Calculated properties

crystal & symmetry & case & functional & remark & result \\
\hline
ordered Ga$_{0.75}$Al$_{0.25}$P & P$\bar{4}$3m & ruthenium at the gallium position (RuGa), chemically ordered alloy, growth conditions giving the lowest formation energy, Δμ(Ru) = -0.7 eV, Δμ(Ga) = -0.37 eV with respect to elemental Ru and Ga & r²SCAN with HSE06 band edges & not checked against measurements & defect formation energy at the valence band maximum (q = +2) 1.95 eV; defect formation energy at the valence band maximum (q = +1) 1.42 eV; defect formation energy at the valence band maximum (q = 0) 2.35 eV; defect formation energy at the valence band maximum (q = -1) 3.89 eV; defect formation energy at the valence band maximum (q = -2) 5.92 eV; defect formation energy at the valence band maximum (q = -3) 8.76 eV \\
ordered Mg$_{0.25}$Zn$_{0.75}$Se & P$\bar{4}$3m & phosphorus at the magnesium position (PMg), chemically ordered alloy, growth conditions giving the lowest formation energy, Δμ(P) = 0 eV, Δμ(Mg) = -2.59 eV with respect to elemental P and Mg & r²SCAN with HSE06 band edges & a lower state may be missing; not checked against measurements & defect formation energy at the valence band maximum (q = -3) 10.49 eV \\
rhombohedral Sb2Te3 & R-3m & Re on Sb's site, in the growth that favours it most, with chemical potentials relative to the elements of -0.07 eV for Re and 0 eV for Sb & r²SCAN+rVV10 with HSE06 band edges & an unsure finite-size correction; not checked against measurements & defect formation energy at the valence band maximum (q = 0) 1.83 eV; defect formation energy at the valence band maximum (q = -1) 2.21 eV \\
cubic La2O3 & Ia-3 & interstitial Pt, in the growth that favours it most, with chemical potentials relative to the elements of 0 eV for Pt & r²SCAN with HSE06 band edges & a lower state may be missing; the guest may have taken a host atom's site; not checked against measurements & defect formation energy at the valence band maximum (q = -2) 9.97 eV \\
gamma-indium monoselenide & R3m & iron interstitial (Fe$_\text{i}$), under the most favourable growth conditions for the dopant, Δμ_Fe = 0 eV relative to the elemental phase & r²SCAN+rVV10 with HSE06 band edges & a lower state may be missing; the defect may not keep this charge in a larger cell; an unsure finite-size correction; not checked against measurements & defect formation energy at the valence band maximum (q = +3) 1.80 eV \\
rhombohedral barium titanate & - & tantalum interstitial (Ta$_\text{i}$), under the most favourable growth conditions for the dopant, Δμ_Ta = 0 eV relative to the elemental phase & r²SCAN with HSE06 band edges & a lower state may be missing; an unsure finite-size correction; the guest may have taken a host atom's site; not checked against measurements & defect formation energy at the valence band maximum (q = +5) -10.18 eV \\
Zn4SeS3 & P-43m & Ge on S's site, an ordered alloy, in the growth that favours it most, with chemical potentials relative to the elements of 0 eV for Ge and -1.97 eV for S & r²SCAN with HSE06 band edges & not checked against measurements & defect formation energy at the valence band maximum (q = +3) 0.67 eV; defect formation energy at the valence band maximum (q = +2) 1.07 eV; defect formation energy at the valence band maximum (q = +1) 1.43 eV; defect formation energy at the valence band maximum (q = 0) 2.27 eV; defect formation energy at the valence band maximum (q = -1) 4.10 eV; defect formation energy at the valence band maximum (q = -2) 6.62 eV \\
trigonal yttrium oxyfluoride & - & rhenium at the yttrium position (ReY), under the most favourable growth conditions for the dopant, Δμ_Re = 0 eV and Δμ_Y = -6.21 eV relative to the elemental phases & r²SCAN with HSE06 band edges & not checked against measurements & defect formation energy at the valence band maximum (q = -3) 18.91 eV; energy of defect formation with the Fermi level at the gap centre 2.63 eV \\
quartz-type germanium dioxide & - & beryllium at the germanium position (BeGe), under the most favourable growth conditions for the dopant, Δμ_Be = -4.99 eV and Δμ_Ge = -3.08 eV relative to the elemental phases & r²SCAN with HSE06 band edges & not converged with the cell's size; an unsure finite-size correction; not checked against measurements & defect formation energy at the valence band maximum (q = +4) 0.29 eV \\
ordered Mg$_{0.5}$Zn$_{0.5}$Se & P$\bar{4}$m2 & aluminum interstitial (Al$_\text{i}$), ordered alloy, under the most favorable growth conditions for the defect, Δμ_Al = -0.1 eV relative to the elemental phase & r²SCAN+rVV10 with HSE06 band edges & a lower state may be missing; an unsure finite-size correction; not checked against measurements & defect formation energy at the valence band maximum (q = +3) -2.36 eV; energy of defect formation with the Fermi level at the gap centre 2.06 eV \\
zircon (ZrSiO$_4$) & - & rhenium at the silicon position (ReSi), under the most favourable growth conditions for the dopant, Δμ_Re = -0.71 eV and Δμ_Si = -5.08 eV relative to the elemental phases & r²SCAN with HSE06 band edges & not checked against measurements & defect formation energy at the valence band maximum (q = -3) 19.29 eV; energy of defect formation with the Fermi level at the gap centre 2.83 eV \\
B-niobium pentoxide & C2/c & platinum at the niobium position (PtNb), under the most favourable growth conditions for the dopant, Δμ_Pt = 0 eV and Δμ_Nb = -7.36 eV relative to the elemental phases & r²SCAN with HSE06 band edges & not checked against measurements & defect formation energy at the valence band maximum (q = +2) -0.18 eV; defect formation energy at the valence band maximum (q = +1) 0.83 eV; defect formation energy at the valence band maximum (q = 0) 2.13 eV; defect formation energy at the valence band maximum (q = -1) 3.74 eV; energy of defect formation with the Fermi level at the gap centre 1.71 eV \\
ordered Mg$_{0.125}$Zn$_{0.875}$Se & F$\bar{4}$3m & barium at the zinc position (BaZn), ordered alloy, Wyckoff 4b, NN: 4 Se, d$_{avg}$ = 2.47 Å, growth limit of lowest defect formation energy, Δμ(Ba) = -3.07 eV, Δμ(Zn) = 0 eV vs. elements & r²SCAN with HSE06 band edges & not converged with the cell's size; not checked against measurements & defect formation energy at the valence band maximum (q = +2) 2.33 eV; defect formation energy at the valence band maximum (q = +1) 1.84 eV; defect formation energy at the valence band maximum (q = 0) 2.12 eV; energy of defect formation with the Fermi level at the gap centre 2.12 eV \\
LiNbO3-type lithium tantalate & - & bismuth at the lithium position (BiLi), under the most favourable growth conditions for the dopant, Δμ_Bi = 0 eV and Δμ_Li = -2.63 eV relative to the elemental phases & r²SCAN with HSE06 band edges & an unsure finite-size correction; not checked against measurements & defect formation energy at the valence band maximum (q = +4) -8.44 eV \\
Al7BN8 & Cm & Pd on B's site, an ordered alloy, in the growth that favours it most, with chemical potentials relative to the elements of -0.13 eV for Pd and -1.72 eV for B & r²SCAN with HSE06 band edges & the host itself is unstable; the chemical potentials are unsure; not converged with the cell's size; not checked against measurements & defect formation energy at the valence band maximum (q = +2) 1.01 eV; defect formation energy at the valence band maximum (q = +1) 1.30 eV; defect formation energy at the valence band maximum (q = 0) 2.58 eV; defect formation energy at the valence band maximum (q = -1) 4.74 eV; defect formation energy at the valence band maximum (q = -2) 7.80 eV; defect formation energy at the valence band maximum (q = -3) 11.86 eV \\
ordered Ga$_{0.25}$Al$_{0.75}$P & P$\bar{4}$3m & molybdenum at the gallium position (MoGa), chemically ordered alloy, growth conditions giving the lowest formation energy, Δμ(Mo) = -0.47 eV, Δμ(Ga) = -0.1 eV with respect to elemental Mo and Ga & r²SCAN with HSE06 band edges & not checked against measurements & defect formation energy at the valence band maximum (q = +2) 1.80 eV; defect formation energy at the valence band maximum (q = +1) 1.64 eV; defect formation energy at the valence band maximum (q = 0) 3.11 eV; defect formation energy at the valence band maximum (q = -1) 5.21 eV; defect formation energy at the valence band maximum (q = -2) 8.15 eV; energy of defect formation with the Fermi level at the gap centre 2.80 eV \\